Simulation summary

formula & symmetry & method & ΔH$_{f}$ [eV atom⁻¹] \\
\hline
Zn2Al2O5 & Ima2 & SevenNet-l3i5 (machine-learned potential) & -2.2 \\
CuSbF$_{6}$ & No. 148 & DFT (r2SCAN) & -2.2 \\